Relaxed structures from a DFT study of these cases:
- Fe on Ga's site with added H near the interface of Si3N4 on the polar faces of GaN
- Fe on Ga's site near the interface of Si3N4 on the polar faces of GaN

They can include metastable forms and reference structures, such as a clean host or a free molecule. Learned potentials proposed many of the starting structures, and made any amorphous part.

A periodic cell (FeGa74H22N146Si50), relaxed in r2SCAN:
293
Lattice="11.4786 0 0 -0.4415 11.4701 0 -0.2932 -0.2245 23.9293" pbc="T T T"
H 7.238 10.311 0.019
N 10.162 1.229 0.443
N 0.033 6.626 0.54
N 9.183 4.399 0.681
N 1.687 0.429 0.837
N 6.993 1.962 0.797
N 3.839 2.71 0.839
N 0.764 3.561 0.834
N 6.13 4.976 0.762
N 2.168 8.856 0.824
N 10.539 9.633 0.777
N 4.303 11.09 0.783
N 3.06 5.773 0.855
N 8.301 7.352 0.921
N 5.261 8.077 0.888
N 7.417 10.404 1.008
Ga 8.738 2.494 1.251
Ga 10.133 7.836 1.338
Ga 9.233 10.969 1.313
Ga 0.404 1.674 1.359
Ga 5.692 3.167 1.407
Ga 10.95 4.869 1.41
Ga 4.752 6.26 1.409
Ga 1.788 7.027 1.355
Ga 0.842 10.18 1.381
Ga 6.529 0.271 1.452
Ga 3.372 0.898 1.457
Ga 2.586 4.084 1.46
Ga 7.844 5.555 1.451
Ga 6.995 8.615 1.549
Ga 3.916 9.337 1.492
N 0.358 1.733 3.338
N 8.798 2.496 3.269
N 10.967 4.822 3.326
N 1.699 7.088 3.338
N 10.104 7.838 3.3
N 9.221 10.932 3.292
N 6.534 0.192 3.404
N 3.472 0.942 3.408
N 5.654 3.253 3.367
N 2.574 4 3.401
N 7.872 5.538 3.369
N 4.816 6.315 3.379
N 3.908 9.363 3.411
N 0.814 10.118 3.355
N 6.998 8.614 3.452
Ga 1.681 0.44 3.994
Ga 10.093 1.228 3.995
Ga 7.013 1.991 3.961
Ga 3.9 2.729 4.027
Ga 0.806 3.505 3.988
Ga 9.212 4.261 3.974
Ga 6.099 5.024 4.014
Ga 3.026 5.805 3.978
Ga -0.044 6.59 3.989
Ga 8.34 7.326 3.991
Ga 2.12 8.859 4.02
Ga 10.53 9.64 3.966
Ga 7.46 10.424 4.008
Ga 5.228 8.082 4.056
Ga 4.345 11.154 4.06
N 7.009 1.981 5.933
N 0.817 3.509 5.939
N 9.217 4.267 5.926
N 3.025 5.805 5.943
N -0.052 6.561 5.928
N 8.32 7.327 5.924
N 10.524 9.623 5.926
N 1.684 0.439 5.97
N 10.097 1.208 5.961
N 3.9 2.737 5.977
N 6.109 5.025 5.955
N 5.224 8.097 5.991
N 2.126 8.874 5.969
N 7.465 10.41 5.962
N 4.348 11.157 6.006
Ga 10.092 7.835 6.515
Ga 6.569 0.201 6.607
Ga 3.444 0.959 6.622
Ga 0.386 1.735 6.612
Ga 8.767 2.484 6.581
Ga 5.673 3.237 6.59
Ga 2.58 4.024 6.595
Ga 10.984 4.779 6.578
Ga 7.878 5.541 6.552
Ga 4.786 6.3 6.596
Ga 1.712 7.084 6.587
Ga 7.005 8.623 6.572
Ga 3.888 9.369 6.617
Ga 0.787 10.128 6.641
Ga 9.234 10.886 6.635
N 10.063 7.734 8.437
N 8.757 2.513 8.535
N 5.672 3.236 8.542
N 10.996 4.789 8.532
N 7.867 5.554 8.489
N 4.795 6.299 8.544
N 1.72 7.096 8.531
N 6.998 8.634 8.517
N 6.569 0.187 8.57
N 3.462 0.979 8.581
N 0.408 1.784 8.574
N 2.593 4.036 8.556
N 3.877 9.363 8.559
N 0.79 10.149 8.61
N 9.257 10.911 8.592
H 10.293 8.685 8.769
Ga 9.207 4.312 9.123
Ga -0.034 6.58 9.132
Ga 8.299 7.336 9.114
Ga 5.231 8.095 9.139
Ga 10.1 1.28 9.191
Ga 6.998 1.978 9.19
Ga 3.907 2.765 9.218
Ga 0.848 3.543 9.237
Ga 6.125 5.016 9.154
Ga 3.023 5.816 9.198
Ga 2.106 8.87 9.239
Ga 7.492 10.392 9.204
Ga 4.33 11.143 9.178
Ga 1.725 0.494 9.289
Fe 10.767 10.506 9.691
N 9.204 4.355 11.048
N -0.055 6.656 11.047
N 8.357 7.395 11.024
N 10.063 1.253 11.149
N 6.151 5.001 11.104
N 3.01 5.817 11.144
N 5.254 8.058 11.076
N 4.288 11.104 11.117
N 6.997 1.971 11.159
N 3.907 2.777 11.176
N 0.833 3.545 11.237
N 2.15 8.851 11.197
N 7.445 10.404 11.172
N 1.749 0.449 11.308
N 10.569 9.792 11.435
Ga 6.489 0.161 11.715
Ga 8.773 2.583 11.701
Ga 10.964 4.887 11.651
Ga 7.882 5.641 11.713
Ga 4.803 6.263 11.705
Ga 10.104 7.938 11.708
Ga 7.007 8.598 11.705
Ga 5.681 3.238 11.78
Ga 1.679 7.066 11.818
Ga 3.942 9.29 11.754
Ga 3.526 0.988 11.866
Ga 0.357 1.728 11.86
Ga 2.606 4.068 11.925
Ga 9.104 11.031 11.964
Ga 0.969 10.121 12.092
H 0.201 1.546 13.398
N 6.107 -0.022 13.543
H 3.884 1.169 13.468
N 8.942 2.959 13.555
N 10.799 5.205 13.584
N 8.086 5.783 13.63
N 5.014 6.106 13.601
N 10.002 7.821 13.619
N 6.989 8.283 13.592
N 1.406 7.136 13.741
N 4.067 8.68 13.749
N 2.952 4.276 13.8
N 5.584 3.15 13.857
N 9.022 0.002 13.962
H -0.01 4.539 14.001
N 1.598 9.822 13.992
H 6.553 3.39 14.097
Si 9.153 4.58 14.081
Si 8.409 7.426 14.145
H 4.272 9.617 14.131
Si 5.503 7.611 14.196
Si -0.216 6.843 14.263
Si 4.561 4.651 14.353
Si 5.551 1.317 14.542
H 0.443 2.661 14.452
Si 2.398 8.33 14.493
H 9.32 10.978 14.516
Si 6.948 11.183 14.632
Si 8.815 1.73 14.725
N 0.551 3.398 15.155
N 7.229 1.381 15.271
Si 2.176 3.902 15.267
Si 0.9 10.597 15.274
N 1.515 0.806 15.51
N 9.205 4.333 15.748
N 10.671 10.639 15.686
N 3.369 2.73 15.845
N 4.643 0.439 15.902
N 10.087 1.838 15.916
N 5.698 7.644 15.909
N 8.475 7.863 15.855
N 6.587 10.171 15.932
N -0.384 6.79 16.015
N 4.711 4.826 16.086
Si 10.613 3.46 16.175
N 2.808 8.035 16.179
Si -0.11 0.804 16.286
Si 3.018 1.17 16.283
H 9.044 5.12 16.363
N 1.956 5.251 16.399
Si 7.042 8.585 16.444
Si 9.808 7.584 16.899
Si 4.382 7.92 16.908
N 1.291 10.026 16.912
Si 5.266 10.858 16.921
Si 4.54 3.332 16.978
H 6.413 2.041 17.053
Si 3.451 5.386 17.203
Si 0.503 5.75 17.153
Si -0.364 10.196 17.31
N 4.251 9.568 17.539
N 11.074 4.206 17.615
Si 2.514 9.16 17.612
N 5.693 2.346 17.715
H 6.813 6.039 17.837
N 2.591 1.346 17.93
N 10.304 8.911 17.946
N -0.147 0.315 18.008
N 9.399 6.431 18.088
N 4.07 6.688 18.105
N 6.856 0.113 18.174
N 3.499 3.993 18.196
N 7.09 8.76 18.156
H 2.047 0.604 18.345
N 0.608 6.742 18.59
H 8.741 2.134 18.659
Si 7.928 5.985 18.794
Si 2.672 2.724 18.937
Si 7.373 10.353 18.884
N 9.642 2.2 19.126
Si 10.063 3.88 19.053
Si 5.916 1.267 19.151
N 8.356 4.42 19.335
N 2.111 8.84 19.343
Si 10.361 0.68 19.425
Si 10.569 6.506 19.373
N 8.98 10.665 19.509
Si 6.504 8.118 19.722
Si 10.111 9.289 19.651
Si 4.28 6.268 19.828
Si 1.607 7.259 19.946
N 4.979 -0.073 19.953
N 1.297 3.019 19.964
N 3.811 2.293 20.124
N 10.929 4.971 20.077
N 5.43 4.893 20.169
N 7.5 6.853 20.249
N 2.567 5.851 20.274
N 9.901 7.762 20.321
N 4.897 7.915 20.277
N 6.641 9.747 20.321
N 6.401 2.466 20.367
Si 7.116 4.031 20.436
N 2.144 0.31 20.51
Si 1.126 4.645 20.613
N -0.026 9.881 20.604
Si 1.72 10.055 20.589
Si 3.777 0.733 20.797
Si 4.897 3.359 20.756
Si 4.782 9.729 20.807
N 10.99 0.928 21.138
Si 1.132 1.59 21.055
H -0.385 10.696 21.118
Si 8.696 7.364 21.473
H 0.167 8.225 21.525
N 0.707 7.36 21.565
N 3.14 9.869 21.682
Si 7.262 10.088 21.92
N 8.365 0.279 22.148
N 7.364 4.294 22.173
N 0.775 4.822 22.322
N 8.207 8.739 22.322
N 4.518 3.63 22.414
N 9.548 6.018 22.363
N 5.532 10.14 22.408
H 7.564 0.818 22.501
N 4.08 0.932 22.474
Si 9.805 1.253 22.502
N 1.678 2.293 22.537
N 10.123 3.027 22.519
H 5.497 6.115 22.563
Si -0.162 6.23 22.649
Si 8.97 4.388 22.835
Si 5.787 4.717 22.942
Si 3.43 2.398 23.047
Si 0.383 3.344 23.042
Si 4.053 10.822 22.963
H 1.937 8.634 23.732
H 10.175 9.394 23.685
H 7.952 7.282 23.839
H 5.002 7.909 23.797

A periodic cell (FeGa74H22N146Si50), relaxed in r2SCAN:
293
Lattice="11.4786 0 0 -0.4415 11.4701 0 -0.2932 -0.2245 23.9293" pbc="T T T"
H 7.237 10.299 0.023
N 10.16 1.231 0.445
N 0.033 6.628 0.544
N 9.183 4.403 0.688
N 1.686 0.432 0.841
N 6.993 1.964 0.8
N 3.839 2.712 0.842
N 0.762 3.565 0.839
N 6.132 4.979 0.767
N 2.168 8.855 0.83
N 10.538 9.634 0.781
N 4.302 11.09 0.783
N 3.058 5.775 0.865
N 8.302 7.354 0.926
N 5.264 8.078 0.895
N 7.416 10.402 1.011
Ga 8.738 2.498 1.254
Ga 10.133 7.837 1.344
Ga 9.231 10.971 1.314
Ga 0.403 1.677 1.362
Ga 5.692 3.17 1.411
Ga 10.95 4.874 1.421
Ga 4.752 6.26 1.416
Ga 1.784 7.028 1.365
Ga 0.842 10.182 1.383
Ga 6.529 0.272 1.45
Ga 3.372 0.9 1.458
Ga 2.584 4.084 1.466
Ga 7.846 5.559 1.462
Ga 3.917 9.337 1.494
Ga 6.998 8.613 1.561
N 0.356 1.738 3.341
N 8.797 2.501 3.273
N 10.967 4.83 3.34
N 10.105 7.842 3.304
N 9.219 10.936 3.294
N 6.533 0.195 3.404
N 3.472 0.945 3.409
N 5.654 3.258 3.371
N 2.57 4 3.408
N 7.875 5.547 3.381
N 4.815 6.315 3.385
N 1.692 7.087 3.351
N 3.909 9.362 3.413
N 0.816 10.121 3.357
N 7.002 8.61 3.464
Ga 1.681 0.445 3.993
Ga 10.091 1.232 3.995
Ga 7.013 1.994 3.963
Ga 3.901 2.732 4.031
Ga 0.803 3.508 3.999
Ga 9.211 4.265 3.984
Ga 6.102 5.028 4.022
Ga 3.024 5.804 3.984
Ga -0.053 6.601 4.017
Ga 8.353 7.333 4.018
Ga 2.121 8.859 4.02
Ga 10.53 9.642 3.964
Ga 7.457 10.425 4.006
Ga 5.228 8.081 4.059
Ga 4.344 11.155 4.059
N 7.008 1.984 5.934
N 9.216 4.271 5.934
N 3.022 5.802 5.947
N 10.527 9.639 5.917
N 1.685 0.446 5.97
N 10.092 1.213 5.963
N 3.901 2.738 5.981
N 0.809 3.509 5.953
N 6.115 5.03 5.964
N -0.067 6.583 5.961
N 8.344 7.343 5.957
N 5.223 8.094 5.993
N 2.128 8.871 5.971
N 7.456 10.41 5.961
N 4.344 11.157 6.004
Ga 6.563 0.205 6.601
Ga 3.445 0.961 6.628
Ga 0.38 1.731 6.626
Ga 8.765 2.489 6.591
Ga 5.674 3.241 6.595
Ga 2.576 4.02 6.601
Ga 10.98 4.79 6.593
Ga 7.887 5.552 6.566
Ga 4.783 6.296 6.601
Ga 1.711 7.08 6.594
Ga 10.103 7.88 6.619
Ga 7.002 8.62 6.577
Ga 3.891 9.369 6.614
Ga 0.792 10.133 6.614
Ga 9.224 10.89 6.605
N 8.762 2.5 8.541
N 5.671 3.237 8.546
N 10.993 4.803 8.543
N 7.885 5.574 8.501
N 4.787 6.286 8.547
N 1.719 7.08 8.535
N 6.988 8.621 8.52
N 6.561 0.188 8.565
N 3.449 0.966 8.582
N 0.395 1.743 8.591
N 2.58 4.017 8.559
N 10.124 7.97 8.553
N 3.879 9.357 8.555
N 0.802 10.134 8.599
N 9.229 10.891 8.578
Ga 9.208 4.306 9.126
Ga -0.069 6.633 9.127
Ga 8.361 7.374 9.108
Ga 5.23 8.078 9.141
Ga 10.096 1.22 9.199
Ga 6.999 1.98 9.191
Ga 3.9 2.75 9.218
Ga 0.833 3.524 9.24
Ga 6.135 5.021 9.156
Ga 3.013 5.796 9.2
Ga 2.126 8.839 9.232
Ga 7.448 10.377 9.195
Ga 4.319 11.141 9.178
Ga 1.694 0.437 9.29
Fe 10.581 9.808 9.388
H 10.905 11.119 9.918
N 8.341 7.375 11.027
N 10.058 1.256 11.146
N 9.199 4.344 11.052
N 6.143 4.987 11.107
N 3.007 5.803 11.146
N -0.054 6.63 11.051
N 5.247 8.048 11.077
N 4.283 11.094 11.115
N 6.993 1.962 11.159
N 3.9 2.762 11.175
N 0.83 3.528 11.241
N 2.146 8.835 11.187
N 7.437 10.394 11.161
N 1.736 0.436 11.286
N 10.554 9.726 11.335
Ga 10.963 4.867 11.65
Ga 6.482 0.155 11.715
Ga 8.77 2.574 11.702
Ga 7.871 5.625 11.712
Ga 4.798 6.252 11.705
Ga 10.088 7.875 11.709
Ga 7.001 8.586 11.702
Ga 5.671 3.223 11.777
Ga 1.675 7.05 11.817
Ga 3.936 9.283 11.752
Ga 3.507 0.972 11.865
Ga 0.353 1.715 11.859
Ga 2.604 4.054 11.925
Ga 9.123 11.019 11.889
Ga 0.948 10.115 12.034
H 0.204 1.517 13.396
N 6.103 -0.02 13.545
H 3.825 1.138 13.455
N 8.941 2.957 13.554
N 10.794 5.205 13.584
N 8.086 5.784 13.63
N 5.014 6.101 13.602
N 10 7.829 13.615
N 6.984 8.285 13.592
N 1.404 7.128 13.74
N 4.061 8.679 13.745
N 2.951 4.273 13.799
N 9.024 -0.005 13.938
N 5.579 3.136 13.862
H -0.014 4.542 14.004
N 1.575 9.816 13.967
H 6.551 3.379 14.091
Si 9.15 4.579 14.082
Si 8.403 7.427 14.144
H 4.268 9.616 14.125
Si 5.498 7.608 14.195
Si -0.217 6.841 14.261
H 0.443 2.659 14.449
Si 4.558 4.646 14.355
Si 2.389 8.332 14.484
H 9.323 10.97 14.488
Si 5.575 1.317 14.558
Si 6.956 11.172 14.62
Si 8.825 1.718 14.713
N 0.549 3.398 15.151
N 7.243 1.371 15.271
Si 2.174 3.901 15.266
Si 0.894 10.596 15.259
N 1.517 0.803 15.506
N 9.204 4.332 15.749
N 10.669 10.639 15.681
N 3.366 2.731 15.847
N 4.649 0.445 15.902
N 10.091 1.835 15.91
N 5.696 7.644 15.907
N 8.473 7.862 15.852
N 6.589 10.169 15.929
N -0.387 6.79 16.012
N 4.71 4.825 16.087
Si 10.611 3.458 16.173
N 2.806 8.037 16.172
Si -0.108 0.802 16.282
Si 3.017 1.17 16.281
H 9.048 5.12 16.363
N 1.953 5.25 16.397
Si 7.04 8.584 16.442
Si 9.806 7.583 16.898
Si 4.378 7.921 16.903
N 1.289 10.025 16.899
Si 5.269 10.859 16.919
Si 4.538 3.333 16.979
H 6.417 2.048 17.059
Si 3.449 5.386 17.202
Si 0.501 5.75 17.151
Si -0.364 10.195 17.303
N 4.25 9.57 17.534
N 11.074 4.205 17.613
Si 2.512 9.162 17.605
N 5.694 2.35 17.717
H 6.811 6.039 17.838
N 2.591 1.345 17.93
N 10.304 8.912 17.943
N -0.146 0.313 18.005
N 9.397 6.431 18.087
N 4.066 6.69 18.102
N 6.855 0.113 18.174
N 3.497 3.994 18.197
N 7.089 8.76 18.155
H 2.045 0.605 18.343
N 0.606 6.743 18.588
H 8.743 2.133 18.654
Si 7.928 5.985 18.795
Si 2.671 2.724 18.938
Si 7.373 10.354 18.883
N 9.643 2.2 19.123
Si 10.063 3.88 19.052
Si 5.915 1.268 19.151
N 8.356 4.42 19.337
N 2.109 8.844 19.339
Si 10.362 0.68 19.422
Si 10.568 6.506 19.372
N 8.98 10.666 19.507
Si 10.111 9.29 19.648
Si 6.504 8.118 19.722
Si 4.278 6.269 19.826
Si 1.606 7.261 19.943
N 4.978 -0.072 19.954
N 1.297 3.021 19.965
N 3.812 2.295 20.124
N 10.929 4.972 20.076
N 5.429 4.895 20.169
N 7.5 6.854 20.249
N 2.566 5.853 20.273
N 9.9 7.764 20.32
N 4.896 7.917 20.275
N 6.641 9.748 20.32
N 6.401 2.468 20.369
Si 7.116 4.032 20.438
N 2.143 0.313 20.511
Si 1.125 4.647 20.614
N -0.027 9.883 20.601
Si 1.719 10.058 20.587
Si 3.777 0.734 20.799
Si 4.896 3.361 20.758
Si 4.782 9.73 20.806
N 10.989 0.931 21.138
Si 1.131 1.592 21.057
H -0.387 10.697 21.117
Si 8.696 7.366 21.473
H 0.165 8.226 21.524
N 0.706 7.362 21.564
N 3.139 9.87 21.68
Si 7.262 10.089 21.92
N 8.364 0.28 22.15
N 7.364 4.296 22.177
N 0.775 4.824 22.324
N 8.207 8.741 22.323
N 4.518 3.631 22.416
N 9.548 6.021 22.365
N 5.531 10.141 22.408
H 7.564 0.819 22.505
N 4.079 0.934 22.475
Si 9.804 1.255 22.503
N 1.676 2.296 22.54
N 10.121 3.03 22.522
H 5.494 6.115 22.567
Si -0.161 6.233 22.651
Si 8.969 4.391 22.84
Si 5.787 4.718 22.946
Si 3.429 2.4 23.049
Si 0.381 3.348 23.046
Si 4.052 10.822 22.963
H 1.934 8.628 23.737
H 10.174 9.395 23.689
H 7.951 7.282 23.844
H 5.01 7.908 23.805

A periodic cell (FeGa74H22N146Si50), relaxed in r2SCAN:
293
Lattice="11.4786 0 0 -0.4415 11.4701 0 -0.2932 -0.2245 23.9293" pbc="T T T"
H 7.242 10.309 0.018
N 10.16 1.222 0.443
N 0.03 6.618 0.539
N 9.18 4.391 0.677
N 1.684 0.42 0.837
N 6.991 1.952 0.797
N 3.837 2.702 0.838
N 0.763 3.553 0.831
N 6.127 4.968 0.76
N 2.164 8.849 0.824
N 10.536 9.625 0.78
N 4.301 11.082 0.782
N 3.057 5.763 0.854
N 8.297 7.344 0.92
N 5.256 8.07 0.886
N 7.416 10.398 1.008
Ga 8.736 2.484 1.25
Ga 10.13 7.827 1.337
Ga 9.231 10.962 1.316
Ga 0.402 1.666 1.358
Ga 5.689 3.158 1.406
Ga 10.947 4.857 1.406
Ga 7.841 5.544 1.447
Ga 4.749 6.251 1.408
Ga 1.786 7.019 1.352
Ga 0.838 10.171 1.384
Ga 6.526 0.263 1.453
Ga 3.369 0.89 1.456
Ga 2.582 4.075 1.461
Ga 6.99 8.609 1.544
Ga 3.911 9.33 1.493
N 0.355 1.719 3.337
N 8.796 2.48 3.27
N 10.964 4.803 3.322
N 1.699 7.079 3.336
N 10.1 7.824 3.301
N 9.219 10.919 3.298
N 6.531 0.179 3.407
N 3.468 0.93 3.408
N 5.649 3.239 3.366
N 2.569 3.988 3.402
N 7.867 5.52 3.363
N 4.813 6.304 3.378
N 6.99 8.605 3.448
N 3.901 9.352 3.414
N 0.808 10.106 3.36
Ga 1.677 0.429 3.997
Ga 10.092 1.215 3.999
Ga 7.011 1.979 3.963
Ga 3.896 2.716 4.028
Ga 0.804 3.487 3.991
Ga 9.208 4.246 3.973
Ga 6.094 5.009 4.011
Ga 3.023 5.792 3.977
Ga -0.043 6.569 3.977
Ga 8.328 7.309 3.977
Ga 2.113 8.849 4.025
Ga 10.526 9.625 3.971
Ga 7.458 10.412 4.011
Ga 5.222 8.071 4.054
Ga 4.341 11.143 4.063
N 7.008 1.966 5.935
N 0.816 3.481 5.944
N 9.213 4.247 5.924
N 3.02 5.79 5.942
N -0.047 6.528 5.909
N 8.3 7.303 5.905
N 10.519 9.597 5.941
N 1.681 0.425 5.973
N 10.098 1.191 5.967
N 3.896 2.72 5.978
N 6.099 5.006 5.95
N 5.216 8.085 5.989
N 2.115 8.864 5.98
N 7.467 10.396 5.97
N 4.343 11.144 6.008
Ga 7.868 5.517 6.546
Ga 10.08 7.787 6.475
Ga 6.565 0.187 6.609
Ga 3.44 0.946 6.634
Ga 0.385 1.712 6.635
Ga 8.766 2.465 6.592
Ga 5.668 3.219 6.591
Ga 2.577 4.008 6.598
Ga 10.982 4.752 6.576
Ga 4.781 6.285 6.594
Ga 1.706 7.067 6.582
Ga 7 8.605 6.566
Ga 3.882 9.358 6.619
Ga 0.783 10.126 6.649
Ga 9.234 10.876 6.64
N 10.016 7.543 8.367
N 8.763 2.485 8.542
N 5.664 3.212 8.542
N 11.001 4.724 8.529
N 7.839 5.503 8.482
N 4.787 6.285 8.542
N 1.708 7.082 8.527
N 6.995 8.616 8.512
N 6.569 0.17 8.572
N 3.455 0.967 8.589
N 0.409 1.734 8.603
N 2.587 4.019 8.559
N 3.867 9.353 8.56
N 0.796 10.186 8.642
N 9.265 10.925 8.618
H 10.24 8.475 8.79
Ga 9.201 4.284 9.12
Ga -0.03 6.506 9.121
Ga 8.26 7.276 9.102
Ga 5.223 8.084 9.137
Ga 10.113 1.24 9.222
Ga 7.002 1.965 9.192
Ga 3.902 2.747 9.22
Ga 0.85 3.499 9.248
Ga 6.106 4.989 9.156
Ga 3.017 5.802 9.196
Ga 2.1 8.857 9.244
Ga 7.483 10.378 9.207
Ga 4.324 11.136 9.181
Ga 1.709 0.461 9.32
Fe 10.641 10.019 9.535
N 9.202 4.369 11.045
N -0.056 6.663 11.033
N 8.358 7.404 11.009
N 6.15 5.005 11.106
N 3.009 5.825 11.142
N 5.255 8.063 11.073
N 4.292 11.108 11.119
N 10.069 1.296 11.159
N 6.999 1.975 11.161
N 3.911 2.786 11.177
N 0.835 3.554 11.246
N 2.145 8.862 11.199
N 7.459 10.414 11.173
N 1.758 0.477 11.311
N 10.594 9.866 11.421
Ga 6.494 0.165 11.717
Ga 8.773 2.6 11.705
Ga 10.962 4.894 11.651
Ga 7.883 5.65 11.711
Ga 4.804 6.268 11.704
Ga 10.111 7.963 11.682
Ga 7.01 8.608 11.699
Ga 5.683 3.241 11.783
Ga 1.677 7.075 11.813
Ga 3.942 9.296 11.754
Ga 3.53 0.999 11.868
Ga 0.36 1.742 11.875
Ga 2.609 4.076 11.926
Ga 9.13 11.073 11.932
Ga 0.973 10.163 12.077
H 0.202 1.54 13.409
N 6.109 -0.014 13.544
H 3.882 1.174 13.468
N 8.936 2.976 13.559
N 10.797 5.222 13.581
N 8.09 5.801 13.626
N 5.017 6.113 13.599
N 10.006 7.845 13.595
N 6.989 8.296 13.585
N 1.407 7.147 13.735
N 4.07 8.688 13.745
N 2.956 4.285 13.799
N 5.585 3.155 13.858
N 9.022 0.022 13.954
H -0.01 4.558 14.001
N 1.601 9.836 13.986
H 6.555 3.393 14.097
Si 9.152 4.596 14.083
Si 8.413 7.445 14.134
H 4.277 9.626 14.125
Si 5.505 7.619 14.192
Si -0.216 6.861 14.252
H 0.443 2.672 14.445
Si 4.564 4.658 14.353
Si 5.555 1.324 14.544
Si 2.399 8.343 14.487
H 9.323 10.994 14.499
Si 6.954 11.193 14.628
Si 8.816 1.74 14.722
N 0.55 3.411 15.147
N 7.23 1.39 15.272
Si 2.177 3.91 15.264
Si 0.9 10.606 15.27
N 1.514 0.815 15.509
N 9.208 4.348 15.749
N 10.672 10.646 15.684
N 3.368 2.737 15.843
N 8.48 7.878 15.844
N 4.644 0.446 15.9
N 10.089 1.848 15.914
N 5.702 7.652 15.904
N 6.59 10.179 15.928
N -0.384 6.803 16.005
N 4.713 4.832 16.085
Si 10.614 3.47 16.169
N 2.81 8.042 16.173
Si -0.112 0.811 16.283
Si 3.018 1.176 16.281
H 9.055 5.134 16.366
N 1.956 5.259 16.395
Si 7.045 8.594 16.438
Si 9.809 7.594 16.893
Si 4.383 7.926 16.903
N 1.293 10.034 16.908
Si 5.268 10.864 16.917
Si 4.54 3.338 16.976
H 6.413 2.047 17.051
Si 0.503 5.759 17.146
Si 3.451 5.391 17.201
Si -0.362 10.203 17.306
N 4.253 9.573 17.536
N 11.076 4.214 17.61
Si 2.516 9.165 17.607
N 5.693 2.351 17.714
H 6.812 6.043 17.831
N 2.593 1.35 17.928
N 10.306 8.918 17.944
N -0.147 0.321 18.006
N 9.398 6.438 18.08
N 4.07 6.694 18.101
N 6.857 0.117 18.172
N 3.498 3.998 18.195
N 7.092 8.764 18.151
H 2.049 0.608 18.342
N 0.607 6.748 18.585
H 8.741 2.139 18.658
Si 7.929 5.989 18.787
Si 2.672 2.728 18.935
Si 7.374 10.357 18.881
Si 10.064 3.884 19.048
Si 5.916 1.27 19.148
N 9.643 2.205 19.124
N 8.356 4.424 19.329
N 2.112 8.843 19.339
Si 10.361 0.683 19.422
Si 10.568 6.51 19.367
N 8.98 10.669 19.507
Si 10.111 9.292 19.648
Si 6.505 8.12 19.716
Si 4.279 6.271 19.824
Si 1.606 7.262 19.942
N 4.979 -0.071 19.951
N 1.296 3.021 19.962
N 3.811 2.295 20.122
N 10.929 4.976 20.073
N 5.428 4.896 20.167
N 7.5 6.854 20.243
N 2.566 5.853 20.27
N 9.9 7.765 20.317
N 4.898 7.917 20.273
N 6.642 9.748 20.317
N 6.401 2.47 20.363
Si 7.115 4.035 20.43
N 2.145 0.311 20.507
Si 1.125 4.647 20.61
N -0.026 9.882 20.602
Si 1.72 10.056 20.586
Si 3.778 0.734 20.795
Si 4.896 3.361 20.754
Si 4.782 9.73 20.803
N 10.99 0.928 21.135
Si 1.132 1.59 21.051
H -0.384 10.697 21.116
Si 8.694 7.363 21.468
H 0.165 8.224 21.524
N 0.705 7.359 21.563
N 3.139 9.867 21.679
Si 7.261 10.086 21.917
N 8.364 0.277 22.147
N 7.363 4.294 22.17
N 0.774 4.819 22.319
N 8.206 8.737 22.32
N 4.516 3.628 22.412
N 9.546 6.016 22.36
N 5.532 10.139 22.406
H 7.564 0.815 22.502
N 4.08 0.93 22.472
Si 9.805 1.249 22.499
N 1.678 2.291 22.534
N 10.122 3.024 22.517
H 5.495 6.112 22.565
Si -0.164 6.227 22.645
Si 8.968 4.385 22.832
Si 5.785 4.713 22.94
Si 3.429 2.395 23.045
Si 0.382 3.341 23.039
Si 4.052 10.818 22.96
H 1.931 8.63 23.732
H 10.171 9.388 23.687
H 7.95 7.273 23.838
H 4.994 7.901 23.796
